OH-terminated amorphous Ta2O5 (4.7 OH nm⁻²), bis(ethylcyclopentadienyl)ruthenium adsorbed on a full inhibitor layer of bis(dimethylamino)dimethylsilane (bound by SiMe2(NMe2)2 + H* → SiC4H12N* + C2H7N; 3.1 per nm²), in-plane cell area 1.27 nm²; r2SCAN+rVV10 (remark: one patch of a glass that a learned potential made; the slab has a lower form); d(H_mol···N_inh), shortest: 2.44 angstrom; z(Ru, precursor) − z(top heavy atom, undisturbed layer): 1.5 angstrom; net QTAIM (Bader) charge of the adsorbed species: 0.00 e
bare TiN(100) surface, bis(ethylcyclopentadienyl)ruthenium adsorbed on a full inhibitor layer of 1,2,4-triazole (bound by triazole → C2H2N3* + ½ H2; 5.6 per nm²), in-plane cell area 1.78 nm²; r2SCAN+rVV10; d(H_mol···N_inh), shortest: 2.35 angstrom; z(Ru, precursor) − z(top heavy atom, undisturbed layer): 3.9 angstrom; net QTAIM (Bader) charge of the adsorbed species: 0.30 e
OH-terminated amorphous SiO2 (4.1 OH nm⁻²), (cyclopentadienyl)tris(dimethylamido)hafnium adsorbed on a full inhibitor layer of benzotriazole (bound by benzotriazole + OH* → C6H4N3* + H2O; 2.1 per nm²), in-plane cell area 1.45 nm²; r2SCAN+rVV10 (remark: one patch of a glass that a learned potential made; the slab has a lower form); d(H_mol···N_inh), shortest: 2.40 angstrom; z(Hf, precursor) − z(top heavy atom, undisturbed layer): 0.5 angstrom; net QTAIM (Bader) charge of the adsorbed species: 0.02 e